Relaxed structures from a DFT study of interstitial V at the perfect screw dislocation in Si (Fd-3m)

They can include metastable forms and reference structures, such as a clean host or a free molecule. Learned potentials proposed many of the starting structures, and made any amorphous part.

The defect in the dipole's cell (Si576V, charge +1, net moment 2 μB), relaxed in r2SCAN:
577
Lattice="20.3435 -18.8596 1.9249 19.8426 18.8596 -1.9245 0 0 15.3992" pbc="T T T"
Si 28.89 9.812 -0.952
Si 13.282 8.973 -0.695
Si 26.659 9.062 -0.74
Si 13.278 6.616 -0.628
Si 15.503 9.775 -0.553
Si 24.412 13.01 -0.574
Si 17.762 5.877 -0.461
Si 24.438 5.919 -0.533
Si 19.973 9.04 -0.493
Si 22.194 9.845 -0.534
Si 15.504 12.132 -0.52
Si 22.189 12.203 -0.483
Si 19.98 6.684 -0.45
Si 17.723 12.934 -0.443
Si 17.79 3.523 -0.321
Si 17.705 15.288 -0.309
Si 19.915 16.105 -0.288
Si 13.569 -0.453 0.049
Si 15.733 0.364 -0.029
Si 39.063 0.386 0.013
Si 19.852 18.456 -0.039
Si 5.598 0.442 0.083
Si 24.649 -3.505 0.395
Si 13.503 -2.812 0.361
Si 5.489 2.787 0.361
Si 34.539 3.491 0.411
Si 26.871 -2.696 0.537
Si 28.8 0.503 0.474
Si 11.319 -3.702 0.645
Si 32.334 2.661 0.562
Si 7.72 3.512 0.608
Si 11.306 -6.022 0.721
Si 7.712 5.888 0.702
Si 29.147 -6.65 0.829
Si 30.014 6.667 0.855
Si 30.023 9.027 0.923
Si 9.055 -6.687 1.046
Si 9.926 6.659 1.046
Si 9.926 9.024 0.963
Si 31.351 -5.845 1.157
Si 31.339 -3.449 1.221
Si 27.732 3.68 1.24
Si 27.762 5.999 1.166
Si 12.157 9.782 1.177
Si 25.546 9.846 1.232
Si 12.204 2.679 1.349
Si 14.409 5.846 1.342
Si 25.546 12.212 1.298
Si 6.764 -2.664 1.381
Si 16.631 6.647 1.438
Si 23.322 6.706 1.402
Si 16.625 9.003 1.388
Si 23.318 9.063 1.371
Si 18.846 9.806 1.432
Si 14.379 12.916 1.391
Si 4.545 -3.487 1.502
Si 33.585 -2.786 1.531
Si 25.553 2.785 1.536
Si 14.424 3.488 1.49
Si 21.102 5.903 1.481
Si 18.84 12.161 1.476
Si 21.057 12.968 1.466
Si 10.286 -0.55 1.604
Si 18.912 2.735 1.637
Si 21.123 3.547 1.614
Si 21.031 15.321 1.608
Si 23.33 -0.384 1.922
Si 33.519 -0.446 1.859
Si 2.199 0.417 1.91
Si 12.404 0.354 1.883
Si 18.985 0.385 1.901
Si 25.495 0.429 1.853
Si 35.73 0.366 1.935
Si 16.779 -0.431 1.954
Si 6.677 -0.339 2.03
Si 19.166 -16.122 2.19
Si 21.375 -15.304 2.206
Si 21.277 -3.54 2.208
Si 16.83 -2.784 2.186
Si 21.351 -12.95 2.336
Si 19.089 -6.699 2.339
Si 21.308 -5.894 2.348
Si 14.619 -3.589 2.291
Si 23.488 -2.726 2.253
Si 35.67 2.709 2.279
Si 4.364 3.575 2.288
Si 16.89 -12.212 2.379
Si 23.569 -12.146 2.409
Si 16.88 -9.856 2.427
Si 23.568 -9.789 2.441
Si 19.101 -9.054 2.383
Si 14.632 -5.944 2.422
Si 14.669 -13.013 2.476
Si 25.791 -6.626 2.512
Si 10.155 -2.774 2.513
Si 12.414 -9.091 2.627
Si 25.787 -8.981 2.576
Si 12.417 -6.742 2.632
Si 28.042 -3.489 2.58
Si 31.158 3.494 2.584
Si 28.027 -5.858 2.698
Si 8.815 2.869 2.655
Si 31.155 5.855 2.707
Si 8.711 0.563 2.932
Si 28.762 0.567 2.925
Si 28.893 9.829 2.902
Si 7.935 -5.868 3.037
Si 11.059 5.852 3.039
Si 32.501 -6.719 3.084
Si 28.901 2.881 3.085
Si 26.653 6.725 3.147
Si 26.66 9.079 3.139
Si 7.947 -3.498 3.156
Si 30.251 -2.754 3.203
Si 11.063 3.485 3.182
Si 13.283 6.64 3.223
Si 13.276 9.003 3.151
Si 24.434 5.935 3.327
Si 15.504 9.781 3.296
Si 22.192 9.838 3.312
Si 15.498 12.137 3.326
Si 24.41 12.997 3.263
Si 34.713 -3.589 3.444
Si 17.755 5.87 3.386
Si 19.975 6.677 3.395
Si 19.97 9.033 3.354
Si 22.188 12.195 3.363
Si 17.718 12.939 3.408
Si 3.396 -2.719 3.485
Si 15.562 2.7 3.474
Si 17.778 3.514 3.525
Si 24.442 3.581 3.456
Si 17.695 15.294 3.541
Si 36.926 -2.784 3.554
Si 22.235 2.767 3.562
Si 19.907 16.106 3.567
Si 3.242 -0.379 3.825
Si 36.895 -0.432 3.802
Si 26.73 -0.343 3.752
Si 15.604 0.358 3.829
Si 22.277 0.418 3.829
Si 39.096 0.385 3.847
Si 19.84 18.456 3.84
Si 13.38 -0.458 3.931
Si 20.091 -0.403 3.857
Si 5.408 0.435 3.902
Si 32.503 0.363 3.88
Si 22.498 -16.094 4.106
Si 18.041 -15.34 4.147
Si 17.949 -3.569 4.126
Si 20.16 -2.755 4.102
Si 24.63 -3.492 4.24
Si 13.49 -2.803 4.21
Si 30.387 -0.549 4.16
Si 5.475 2.794 4.212
Si 18.013 -12.984 4.282
Si 24.689 -12.931 4.337
Si 20.232 -12.178 4.271
Si 20.223 -9.821 4.31
Si 15.756 -6.725 4.334
Si 22.436 -6.66 4.298
Si 17.973 -5.923 4.258
Si 34.527 3.493 4.261
Si 13.542 -12.236 4.444
Si 15.76 -9.081 4.368
Si 22.445 -9.018 4.351
Si 24.658 -5.853 4.393
Si 26.847 -2.672 4.358
Si 32.308 2.685 4.41
Si 26.912 -12.15 4.506
Si 13.541 -9.884 4.506
Si 26.911 -9.795 4.517
Si 11.259 -3.526 4.46
Si 7.66 3.684 4.495
Si 11.267 -5.9 4.557
Si 7.67 6.003 4.568
Si 29.147 -6.686 4.685
Si 30.017 6.662 4.694
Si 29.14 -9.044 4.761
Si 9.93 9.023 4.816
Si 30.021 9.023 4.769
Si 9.052 -6.667 4.903
Si 9.923 6.665 4.893
Si 31.398 -6.018 5.006
Si 27.793 5.917 5.028
Si 31.412 -3.699 5.066
Si 27.785 3.556 5.1
Si 12.161 9.768 5.058
Si 25.529 9.875 5.085
Si 6.775 -2.698 5.202
Si 12.215 2.651 5.228
Si 14.407 5.838 5.19
Si 16.626 9.001 5.236
Si 23.311 9.07 5.224
Si 25.532 12.228 5.154
Si 4.554 -3.505 5.339
Si 14.433 3.474 5.345
Si 21.093 5.909 5.332
Si 16.631 6.642 5.289
Si 23.31 6.714 5.255
Si 18.849 9.805 5.28
Si 18.844 12.162 5.322
Si 14.383 12.909 5.25
Si 21.065 12.97 5.313
Si 33.597 -2.815 5.376
Si 25.568 2.793 5.379
Si 8.691 0.532 5.454
Si 18.902 2.738 5.485
Si 21.112 3.555 5.463
Si 21.042 15.326 5.452
Si 33.667 -0.46 5.703
Si 6.573 -0.373 5.735
Si 18.962 0.386 5.731
Si 25.64 0.447 5.668
Si 16.774 -0.433 5.759
Si 23.429 -0.374 5.765
Si 2.202 0.413 5.813
Si 35.831 0.359 5.778
Si 12.302 0.325 5.878
Si 19.171 -16.125 6.033
Si 16.823 -2.784 6.027
Si 21.382 -15.314 6.053
Si 14.614 -3.593 6.136
Si 21.282 -3.532 6.062
Si 23.496 -2.717 6.109
Si 35.679 2.698 6.115
Si 4.361 3.572 6.143
Si 21.356 -12.958 6.184
Si 16.888 -12.209 6.231
Si 19.101 -9.05 6.235
Si 19.091 -6.694 6.193
Si 21.31 -5.888 6.2
Si 14.667 -13.011 6.331
Si 23.575 -12.156 6.26
Si 16.88 -9.853 6.279
Si 23.565 -9.8 6.29
Si 14.632 -5.947 6.263
Si 12.409 -9.085 6.449
Si 25.792 -9.019 6.42
Si 12.409 -6.729 6.435
Si 25.782 -6.658 6.354
Si 28 -3.513 6.392
Si 8.823 2.755 6.363
Si 31.128 3.492 6.445
Si 28.008 -5.877 6.538
Si 10.165 -2.883 6.506
Si 31.14 5.858 6.558
Si 30.363 -0.589 6.653
Si 10.268 -0.577 6.782
Si 28.892 9.814 6.75
Si 7.92 -5.865 6.897
Si 30.246 -2.896 6.906
Si 11.043 5.847 6.885
Si 32.509 -6.742 6.984
Si 7.918 -3.498 7.036
Si 28.903 2.795 7.02
Si 11.031 3.479 7.005
Si 26.642 6.742 6.954
Si 13.284 8.97 7.008
Si 26.653 9.087 6.968
Si 13.279 6.614 7.073
Si 15.505 9.772 7.147
Si 24.413 13.006 7.128
Si 17.762 5.878 7.24
Si 24.431 5.935 7.17
Si 19.973 9.04 7.209
Si 22.195 9.845 7.167
Si 15.505 12.129 7.179
Si 22.19 12.203 7.218
Si 34.712 -3.597 7.298
Si 3.417 -2.723 7.327
Si 15.58 2.709 7.334
Si 24.439 3.581 7.295
Si 19.98 6.684 7.252
Si 17.724 12.932 7.257
Si 36.922 -2.789 7.414
Si 22.23 2.769 7.404
Si 17.791 3.524 7.382
Si 17.706 15.286 7.388
Si 19.916 16.103 7.411
Si 32.387 0.311 7.567
Si 22.269 0.417 7.64
Si 3.377 -0.379 7.685
Si 20.068 -0.403 7.689
Si 26.632 -0.379 7.69
Si 36.875 -0.441 7.689
Si 15.734 0.367 7.673
Si 39.064 0.383 7.717
Si 19.853 18.454 7.663
Si 13.57 -0.451 7.751
Si 5.6 0.44 7.784
Si 20.15 -2.753 7.95
Si 28.741 0.575 7.868
Si 22.493 -16.093 7.966
Si 18.045 -15.339 7.991
Si 17.939 -3.564 7.974
Si 18.016 -12.986 8.128
Si 20.234 -12.18 8.116
Si 22.434 -6.666 8.148
Si 17.965 -5.921 8.108
Si 24.632 -3.51 8.089
Si 13.505 -2.81 8.062
Si 5.489 2.785 8.061
Si 34.523 3.468 8.095
Si 24.691 -12.932 8.197
Si 20.223 -9.825 8.158
Si 15.754 -9.08 8.219
Si 22.444 -9.022 8.199
Si 15.746 -6.723 8.186
Si 24.656 -5.868 8.238
Si 26.852 -2.703 8.218
Si 32.306 2.627 8.217
Si 13.529 -12.225 8.292
Si 11.32 -3.701 8.346
Si 7.72 3.51 8.309
Si 26.905 -12.132 8.405
Si 13.526 -9.862 8.352
Si 26.907 -9.783 8.394
Si 11.308 -6.02 8.421
Si 7.712 5.885 8.404
Si 29.141 -6.683 8.529
Si 29.143 -9.044 8.613
Si 30.019 6.663 8.551
Si 30.025 9.026 8.628
Si 9.057 -6.686 8.748
Si 9.926 6.654 8.749
Si 9.926 9.018 8.669
Si 31.365 -5.939 8.863
Si 31.367 -3.578 8.915
Si 27.717 3.711 8.879
Si 27.759 6.027 8.865
Si 12.161 9.765 8.891
Si 25.546 9.848 8.945
Si 14.408 5.848 9.046
Si 25.546 12.214 9.006
Si 6.764 -2.665 9.081
Si 12.204 2.68 9.05
Si 16.631 6.647 9.14
Si 23.322 6.709 9.109
Si 16.625 9.003 9.09
Si 23.317 9.066 9.076
Si 18.846 9.806 9.133
Si 14.382 12.911 9.093
Si 4.547 -3.489 9.203
Si 33.581 -2.819 9.227
Si 25.55 2.793 9.225
Si 14.424 3.489 9.193
Si 21.103 5.904 9.185
Si 18.84 12.161 9.177
Si 21.057 12.967 9.167
Si 10.286 -0.549 9.304
Si 18.916 2.736 9.342
Si 21.129 3.549 9.321
Si 21.031 15.321 9.308
Si 33.472 -0.473 9.498
Si 25.487 0.436 9.533
Si 23.324 -0.384 9.617
Si 35.701 0.346 9.622
Si 2.2 0.416 9.611
Si 12.405 0.355 9.584
Si 18.985 0.386 9.611
Si 16.779 -0.43 9.658
Si 6.678 -0.34 9.731
Si 19.164 -16.125 9.884
Si 21.374 -15.307 9.906
Si 21.273 -3.541 9.907
Si 16.831 -2.784 9.888
Si 21.349 -12.953 10.035
Si 19.087 -6.702 10.039
Si 21.306 -5.895 10.048
Si 14.619 -3.589 9.992
Si 23.484 -2.725 9.951
Si 35.668 2.691 9.956
Si 4.364 3.575 9.987
Si 16.882 -12.222 10.076
Si 23.567 -12.151 10.11
Si 16.875 -9.864 10.126
Si 23.563 -9.794 10.14
Si 19.097 -9.058 10.083
Si 14.632 -5.944 10.122
Si 14.657 -13.029 10.167
Si 25.781 -6.638 10.209
Si 10.155 -2.773 10.213
Si 12.415 -9.091 10.326
Si 25.783 -8.991 10.276
Si 12.417 -6.742 10.334
Si 28.001 -3.526 10.258
Si 28.743 0.51 10.33
Si 31.148 3.452 10.268
Si 28.019 -5.887 10.393
Si 8.815 2.869 10.356
Si 31.144 5.833 10.412
Si 8.712 0.563 10.633
Si 28.893 9.828 10.604
Si 7.935 -5.867 10.739
Si 28.844 2.847 10.707
Si 11.059 5.852 10.742
Si 32.509 -6.742 10.808
Si 30.236 -2.899 10.849
Si 26.666 9.068 10.849
Si 7.947 -3.497 10.857
Si 11.062 3.485 10.883
Si 13.283 6.639 10.93
Si 26.663 6.705 10.863
Si 13.277 9.002 10.865
Si 24.438 5.929 11.032
Si 15.504 9.782 10.998
Si 22.191 9.838 11.015
Si 15.499 12.139 11.031
Si 24.409 12.999 10.967
Si 34.718 -3.593 11.147
Si 17.755 5.87 11.088
Si 19.975 6.678 11.098
Si 19.97 9.034 11.056
Si 22.188 12.196 11.065
Si 17.718 12.94 11.109
Si 3.397 -2.719 11.185
Si 15.563 2.699 11.175
Si 17.779 3.514 11.226
Si 24.464 3.576 11.163
Si 17.697 15.296 11.244
Si 36.93 -2.788 11.253
Si 22.251 2.764 11.268
Si 19.907 16.108 11.266
Si 26.766 -0.362 11.387
Si 30.352 -0.671 11.539
Si 3.244 -0.379 11.525
Si 36.876 -0.437 11.497
Si 15.603 0.357 11.532
Si 22.298 0.414 11.539
Si 39.083 0.383 11.543
Si 19.835 18.457 11.536
Si 13.379 -0.459 11.632
Si 20.104 -0.404 11.563
Si 32.512 0.329 11.567
Si 5.408 0.437 11.602
Si 22.498 -16.094 11.805
Si 18.041 -15.347 11.842
Si 17.95 -3.571 11.827
Si 20.162 -2.756 11.805
Si 24.632 -3.489 11.935
Si 13.49 -2.803 11.91
Si 5.475 2.796 11.912
Si 18.008 -12.99 11.98
Si 24.69 -12.93 12.037
Si 20.229 -12.181 11.97
Si 20.221 -9.823 12.01
Si 15.753 -6.731 12.035
Si 22.438 -6.659 11.998
Si 17.972 -5.927 11.958
Si 34.587 3.494 11.961
Si 13.535 -12.256 12.139
Si 15.755 -9.09 12.067
Si 22.444 -9.018 12.051
Si 24.661 -5.851 12.092
Si 26.855 -2.678 12.053
Si 32.38 2.68 12.084
Si 26.912 -12.148 12.207
Si 13.534 -9.897 12.205
Si 26.912 -9.792 12.219
Si 11.258 -3.526 12.16
Si 7.66 3.687 12.195
Si 11.266 -5.902 12.257
Si 7.671 6.006 12.269
Si 29.146 -6.681 12.39
Si 30.021 6.652 12.392
Si 29.141 -9.04 12.464
V 30.159 1.534 12.452
Si 9.93 9.031 12.52
Si 30.02 9.018 12.468
Si 9.051 -6.668 12.605
Si 9.923 6.671 12.594
Si 31.394 -6.003 12.715
Si 27.823 5.854 12.728
Si 31.415 -3.674 12.787
Si 27.821 3.459 12.831
Si 12.156 9.788 12.764
Si 25.531 9.87 12.788
Si 6.773 -2.696 12.901
Si 12.214 2.65 12.927
Si 14.408 5.835 12.892
Si 16.626 9.002 12.937
Si 23.312 9.066 12.925
Si 25.532 12.225 12.856
Si 4.552 -3.503 13.041
Si 14.432 3.472 13.046
Si 21.095 5.906 13.032
Si 16.63 6.642 12.989
Si 23.313 6.708 12.958
Si 18.848 9.806 12.981
Si 18.844 12.163 13.023
Si 14.382 12.918 12.952
Si 21.064 12.972 13.014
Si 33.608 -2.812 13.079
Si 25.583 2.761 13.092
Si 8.691 0.533 13.154
Si 18.906 2.735 13.184
Si 21.117 3.551 13.163
Si 21.041 15.328 13.153
Si 33.639 -0.46 13.443
Si 6.573 -0.372 13.435
Si 18.968 0.384 13.431
Si 25.72 0.423 13.366
Si 16.778 -0.435 13.458
Si 23.48 -0.38 13.464
Si 2.199 0.416 13.509
Si 35.815 0.351 13.477
Si 12.3 0.324 13.578
Si 19.17 -16.127 13.732
Si 16.824 -2.786 13.727
Si 21.382 -15.312 13.751
Si 14.614 -3.595 13.836
Si 21.29 -3.532 13.762
Si 23.508 -2.721 13.813
Si 35.688 2.69 13.838
Si 4.362 3.577 13.842
Si 21.358 -12.956 13.883
Si 16.888 -12.214 13.93
Si 19.1 -9.052 13.935
Si 19.092 -6.695 13.893
Si 21.313 -5.888 13.901
Si 14.661 -13.008 14.034
Si 23.578 -12.149 13.959
Si 16.878 -9.856 13.979
Si 23.572 -9.791 13.989
Si 14.631 -5.951 13.962
Si 12.408 -9.092 14.148
Si 25.8 -9.002 14.119
Si 12.408 -6.734 14.134
Si 25.797 -6.635 14.055
Si 28.028 -3.457 14.091
Si 8.823 2.756 14.062
Si 28.024 -5.834 14.237
Si 10.164 -2.883 14.206
Si 31.125 3.472 14.187
Si 31.128 5.848 14.257
Si 30.38 -0.336 14.406
Si 10.266 -0.577 14.482
Si 7.918 -5.863 14.596
Si 30.26 -2.71 14.557
Si 11.042 5.848 14.583
Si 26.656 6.708 14.649
Si 32.499 -6.712 14.7
Si 7.917 -3.497 14.735
Si 11.03 3.48 14.704
Si 28.932 2.661 14.811
Si 34.714 -3.589 15.009
Si 3.416 -2.719 15.026
Si 15.58 2.706 15.031
Si 24.447 3.564 15.002
Si 36.925 -2.784 15.116
Si 22.234 2.762 15.102
Si 32.426 0.349 15.349
Si 22.292 0.409 15.334
Si 3.374 -0.376 15.383
Si 20.083 -0.405 15.383
Si 26.689 -0.371 15.434
Si 36.873 -0.435 15.392
Si 20.154 -2.755 15.649
Si 22.493 -16.09 15.665
Si 18.051 -15.339 15.693
Si 17.941 -3.566 15.673
Si 18.016 -12.985 15.83
Si 20.235 -12.179 15.815
Si 22.439 -6.663 15.848
Si 17.965 -5.922 15.807
Si 24.693 -12.926 15.896
Si 20.225 -9.823 15.857
Si 15.751 -9.085 15.919
Si 22.446 -9.019 15.898
Si 15.745 -6.726 15.885
Si 24.662 -5.862 15.94
Si 13.524 -12.236 16.001
Si 26.908 -12.123 16.103
Si 13.522 -9.869 16.053
Si 26.912 -9.77 16.094
Si 29.147 -9.019 16.312
